1. Cd5HgSe6 [P31m]: Stillinger-Weber (force field) shear modulus (VRH average) 28.92 GPa, Hill Young's modulus E_H 73.46 GPa, energy of mixing ΔE_mix (reference states: CdSe and HgSe, both in space group P63mc) 0.043 meV atom⁻¹, isotropic Poisson ratio (VRH) 0.270, polycrystalline longitudinal sound velocity 3.859 km s⁻¹, polycrystalline shear wave velocity 2.166 km s⁻¹
2. BaCaSn, slab cut parallel to the (001) plane, thickness ≈ 10 Å, Sr substituted for the outermost Ba: HISS calculated E_g 0.64 eV
3. Ca₃Ni₂Ga₃ [#12]: MACE-MPA-0 (machine-learned potential) shear modulus (VRH average) 24.17 GPa, Hill Young's modulus E_H 60.89 GPa, isotropic Poisson ratio (VRH) 0.260, polycrystalline longitudinal sound velocity 4.194 km s⁻¹, polycrystalline shear wave velocity 2.390 km s⁻¹, Debye temperature derived from elastic moduli 282.6 K
4. monoclinic WP₂: HSE06 density of states within about 0.4 eV of the Fermi energy 0.205 states/eV per atom
5. CaSn₂Te₃ (112̄0) [#164], slab thickness = 4.5 Å: LDA E_vac − E_CBM 3.54 eV
6. Al₂CS [#122]: HSE06 calculated E_g 2.52 eV
7. K2AgVSe4 [Fddd]: r2SCAN calculated largest E_g near the Fermi energy 1.231 eV, calculated E_gap (HOMO-LUMO) 1.231 eV
8. Sb₃Se₄ [#166]: r²SCAN+D3(BJ) volume 27.0 Å³ per atom
9. Ti2GaSi3 [Amm2]: PBEsol density of states within about 0.2 eV of the Fermi energy 0.330 states/eV per atom
10. LaAu2Ag2 [I4/mmm], (101) surface, 11.5 Å film: LDA work function 4.54 eV
11. YSi2 [P6/mmm], Be substituting for Si, 1 in 16: r2SCAN energy of substitution -0.78 eV
12. InS [#58], Ti at the In position, 6.25% Ti substitution: HSE06 calculated largest E_g near the Fermi energy 1.028 eV, calculated E_gap (HOMO-LUMO) 0.000 eV; vs experimental value: undoped InS (orthorhombic, Pnnm): band gap 1.9 eV